First-principles data

Formula, Symmetry, Case, Method, Remark, Result, expt.
TaSnS4, "P2/m, monoclinic", "isolated sheet, layer number N = 1", PET-OMat-S (machine-learned potential), doubtful: it includes the strain energy of another functional's geometry, E_f -0.7 eV/atom, -
ordered Al0.75Ga0.25P(010) surface, "Cm, monoclinic", 5.8 Å thick, PBE0@PBE, -, electron affinity 4.0 eV, -
Mg2SnSiN4, "I-4, tetragonal", "neutral native N interstitial, 32-atom cell, chemical potentials of the pure elements", PET-OMat-S (machine-learned potential), -, defect formation energy 3.3 eV, -
Na2MgPb, P63/mmc, "(10-10) surface, 4.5 Å film", LDA, -, electron affinity 2.3 eV, -
MgCdZn2O4, "Pm, monoclinic", -, GW (G₀W₀@PBE), -, calculated bandgap energy 1.6 eV, -
InGaZnO4, R3m, "Sb substituting for Zn, 1 in 4", PBEsol, doubtful, substitution energy 2.8 eV, -
TiTa2NbAl12, "Pmmm, orthorhombic", "neutral Ta-on-Al antisite (site 2 of 6), 32 atoms/cell", r2SCAN, -, DOS near EF (about ±0.4 eV) 0.271 states/eV per atom, -
Cu2Al3, "P-3m1, trigonal", -, PBEsol+D3(BJ), -, DOS near EF (about ±0.2 eV) 0.286 states/eV per atom, -
Mg3Cd, P63/mmc, "(0001) surface, 7.7 Å film", PBE, -, work function Φ 3.8 eV, -
NbP(110) surface, "I4_1md, tetragonal", 5.9 Å thick, LAK, -, electron affinity 3.8 eV, -
3R-MoTe2, -, "isolated sheet, 4-layer", rVV10, -, mean nearest-neighbour (NN) spacing 2.765 Å; thickness between the outermost atoms 25.02 Å; mean interlayer spacing ⟨d⟩ 7.123 Å, -
Mg2CdZnO4, Amm2, -, r2SCAN, -, transverse sound velocity vt of the polycrystalline aggregate 2.556 km s⁻¹; Debye temperature derived from elastic moduli 361.5 K, -
hcp Au(0001) surface, "P6_3/mmc, hexagonal", 17.0 Å thick, LDA, "doubtful: the k-mesh, or the interpolation on it, may be too coarse", work function Φ 5.5 eV, Au (phase not stated): work function = 5.1 eV (measured in UHV)
B27 TiSi(001) surface, -, 7.4 Å thick, PBEsol, -, work function Φ 4.2 eV, -
ordered MoSe0.5Te1.5, "Pmn2_1, orthorhombic", "isolated sheet, 2-layer", rev-vdW-DF2, doubtful, valence band maximum below the vacuum level 4.8 eV, -
PbGeCTe, P3m1, "sheet, 2 layers", rev-vdW-DF2, -, DOS near EF (about ±0.2 eV) 0.250 states/eV per atom, -
Ga5P3As2, R3m, "(11-20) surface, 4.0 Å film", r2SCAN, -, valence band maximum below the vacuum level 5.7 eV, -
HfSi2, -, "(001)-oriented slab, thickness ≈ 9 Å, Zr substituted for the outermost Hf", PBEsol, -, work function Φ 4.3 eV, -
rhombohedral Al4C3, -, "neutral C-on-Al antisite (4-fold site), 28-atom supercell at -1.5% equibiaxial strain parallel to (0001), C-rich growth conditions", vdW-DF-cx, doubtful: it includes the strain energy of another functional's geometry, defect formation energy 5.2 eV, -
Sc3Al2InN6, "Cm, monoclinic", -, PET-OMat-S (machine-learned potential), -, incompressibility 194 GPa, -
InGaAlN3, Cm, "(010) surface, 14.7 Å film", PBEsol, -, mean nearest-neighbour (NN) spacing 1.922 Å; film thickness measured between the outermost atomic centers 13.18 Å; minimum interatomic distance 1.808 Å, -
WSTe, "P-3m1, trigonal", "isolated sheet, 5-layer", LDA, doubtful, valence band maximum below the vacuum level 5.2 eV, -
BiSbSeTe2, "Pm, monoclinic", -, PBE+D3(BJ), -, mean interlayer spacing ⟨d⟩ 9.953 Å, -
Si4GeC3, "P-43m, cubic", -, PET-OMat-S (machine-learned potential), -, incompressibility 155 GPa, -
zinc-blende Si0.5Ge0.5(110) surface, "F-43m, cubic", "film thickness: 3.9 Å, termination: H", HSEsol, -, calculated minimum direct band gap 2.852 eV, -
ZrPI, P3m1, "sheet, 2 layers", AM05, -, CBM effective mass 0.57 m_0, -
TiSnO4, "Pmn2_1, orthorhombic", "neutral Sn vacancy, 24 atoms/cell", LDA+U, -, net spin magnetization integrated over the cell 3.938 μB; maximum atom-resolved spin moment 0.672 μB, -
ordered Ge0.25Si0.75, "Pmn2_1, orthorhombic", -, PBE, -, calculated minimum direct band gap 0.446 eV, -
Th2Co3Au, "P-6m2, hexagonal", -, PET-OMat-S (machine-learned potential), -, maximum zone-centre phonon frequency ω_max of the modelled cell 263.3 cm⁻¹, -
NiAs-type SnCu, "P6_3/mmc, hexagonal", -, LDA, -, cell parameter a 4.077 Å; unit-cell parameter c 4.936 Å, "a = 4.198, c = 5.096 Å (NiAs type, 298 K)"
rock-salt TaC, Fm-3m, "(001) surface, 13.4 Å film", PBE, -, calculated bandgap energy 0.0 eV, -
Cd2ZnTe3, "C2, monoclinic", -, PET-MAD-S 1.6+D3(BJ) (machine-learned potential), -, E_f -0.5 eV/atom, -